Computed values

Task: estimate the r²SCAN+rVV10 result for wurtzite-structure Al0.75Sc0.25N with 8.33% of its cation sites occupied by Lu (cell and ions relaxed to zero stress, single Al32Sc12Lu4N48 SQS cell).
Answer: ECN of N 3.7 and average bond length lav of N 1.949 Å

Q: What does r²SCAN+rVV10 give for zinc blende Ga0.75Sc0.25N with Al on 50% of the cation sites (stress-free, one quasi-random Al24Sc12Ga12N48 cell)?
A: The ECN of N is 3.9 and the average bond length lav of N is 1.947 Å.

Task: estimate the r²SCAN+rVV10 result for GaN (wurtzite), Be content 8.33% and Zr content 8.33% of cation sites (cell and ions relaxed to zero stress, single Ga40Be4Zr4N48 SQS cell).
Answer: ECN of N 3.9 and average bond length lav of N 1.943 Å

Task: estimate the r²SCAN+rVV10 result for GaN (wurtzite), Ca content 8.33% and Ti content 8.33% of cation sites ((0001) layer biaxially strained by +2%, one Ga40Ca4Ti4N48 quasirandom cell, no configurational averaging).
Answer: ECN of N 3.8 and average bond length lav of N 1.971 Å

Task: estimate the r²SCAN+rVV10 result for (Zn, Hf) co-doped layered hexagonal GaN with 25% Zn and 25% Hf on the cation sites, layers held flat (cell and ions relaxed to zero stress, single Ga24Zn12Hf12N48 SQS cell).
Answer: ECN of N 3.9 and average bond length lav of N 2.025 Å

Task: estimate the r²SCAN+rVV10 result for AlN (wurtzite), Mg content 16.7% and Sn content 16.7% of cation sites (cell and ions relaxed to zero stress, single Al32Mg8Sn8N48 SQS cell).
Answer: ECN of N 3.8 and average bond length lav of N 1.939 Å

Task: estimate the r²SCAN+rVV10 result for w-Al0.67Sc0.33N:(Zn,O) with Zn substituting 2.08% of cations and O substituting 2.08% of anions (cell and ions relaxed to zero stress, single Al31Sc16ZnN47O SQS cell).
Answer: ECN of N 3.8, average bond length lav of N 1.946 Å, ECN of O 3.9 and average bond length lav of O 1.989 Å

Q: What does r²SCAN+rVV10 give for layered hexagonal Al0.75Sc0.25N doped with 16.7 cat% Ga, held flat (lattice-matched in plane to wurtzite (0001), biaxially strained by +2%, one SQS supercell (Al28Sc12Ga8N48))?
A: The ECN of N is 3.9 and the average bond length lav of N is 1.936 Å.